Within hybrid DFT (HSE06), the gadolinium titanium tantalum oxide Gd7TiTa8O32 (space group C2) is found to have a theoretical band-gap energy of 3.03 eV. Within hybrid DFT (HSE06), ZnSeO3 (space group Pnma) is found to have a theoretical band-gap energy of 5.18 eV. Within hybrid DFT (HSE06), Cu6SeS2 (space group P4_12_12) is found to have a theoretical band-gap energy of 1.55 eV. ordered Hg0.25Zn0.75Se0.75S0.25 (space group Cm) was studied in HSE06 with spin-orbit coupling, where its theoretical band-gap energy equals 1.71 eV. the barium bismuth telluride Ba5Bi2Te2 (space group Cmcm) was studied in hybrid DFT (HSE06), where its theoretical band-gap energy equals 0.71 eV. Pr10H3(SeH)3Se12 (space group P6_3/m) was studied in hybrid DFT (HSE06) (remark: 4f levels left out), where its theoretical band-gap energy equals 1.27 eV. Ta3O6N (space group Cm) was studied in hybrid DFT (HSE06), where its theoretical band-gap energy equals 3.38 eV. NaAg2CuHf2O6 (space group C2/m) was studied in hybrid DFT (HSE06), where its theoretical band-gap energy equals 2.57 eV. the hafnium titanium carbide Hf2TiC3 (space group P-3m1) was studied in DFT (r2SCAN), where its theoretical band-gap energy equals 0.00 eV. wolframite-type GaNbO4 was studied in hybrid DFT (HSE06), where its theoretical band-gap energy equals 4.75 eV. the rubidium indium selenide RbInSe2 (space group I-42d) was studied in hybrid DFT (HSE06), where its theoretical band-gap energy equals 2.21 eV. Within hybrid DFT (HSE06), the indium aluminum phosphide In2AlP3 (space group Cc) is found to have a theoretical band-gap energy of 2.21 eV. Within r²SCAN+rVV10, the mercury beryllium telluride HgBe7Te8 (space group P3m1) is found to have a theoretical band-gap energy of 1.53 eV. Within hybrid DFT (HSE06), Cd14GeTe16 (space group P1) is found to have a theoretical band-gap energy of 1.23 eV. Within DFT (r2SCAN), the barium germanide Ba5Ge3 (space group P4/ncc) is found to have a theoretical band-gap energy of 0.00 eV. Within DFT (r2SCAN), VNi2Bi (space group Cmcm) is found to have a theoretical band-gap energy of 0.00 eV. the bismuth titanium oxide Bi2Ti5O13 (space group P-1) was studied in hybrid DFT (HSE06), where its theoretical band-gap energy equals 3.52 eV. CaV3O7 (space group Pnma) was studied in r²SCAN+U, where its theoretical band-gap energy equals 2.32 eV. Sc3Sb5O12 (space group I-43m) was studied in hybrid DFT (HSE06), where its theoretical band-gap energy equals 4.05 eV. Within DFT (r2SCAN), K8Sr8BiV7O32 (space group P1) is found to have a theoretical band-gap energy of 2.66 eV. Within hybrid DFT (HSE06), Tl11AgSr12Br24Cl12 (space group Imm2) is found to have a theoretical band-gap energy of 4.57 eV. Within HSEsol, BeB12H12 (space group C2/c) is found to have a theoretical band-gap energy of 6.98 eV. Within hybrid DFT (HSE06), the cadmium platinum oxide Cd4PtO6 (space group R-3c) is found to have a theoretical band-gap energy of 1.47 eV. In15CmTe8Se16 (space group Cm) was studied in hybrid DFT (HSE06), where its theoretical band-gap energy equals 2.18 eV. Heusler Ru2TaAl (space group Fm-3m) was studied in DFT (r2SCAN), where its theoretical band-gap energy equals 0.00 eV. the mercury tungsten oxide HgWO4 (space group Pbcn) was studied in hybrid DFT (HSE06), where its theoretical band-gap energy equals 3.62 eV. Within hybrid DFT (HSE06), Cs2Ni3C14Te4 (space group P6/m) is found to have a theoretical band-gap energy of 0.00 eV. Within hybrid DFT (HSE06), LiZnBe2AlS5 (space group Cmc21) is found to have a theoretical band-gap energy of 4.22 eV. the manganese copper phosphide MnCu3P2 (space group R-3m) was studied in DFT (r2SCAN), where its theoretical band-gap energy equals 0.00 eV. Ag2SiTe2Se (space group Cmc2_1) was studied in HSE06+D3, where its theoretical band-gap energy equals 1.29 eV. K5Cu3Hf4O12 (space group P-62m) was studied in HSEsol, where its theoretical band-gap energy equals 3.61 eV. TeF6 (space group R-3) was studied in hybrid DFT (HSE06), where its theoretical band-gap energy equals 6.80 eV.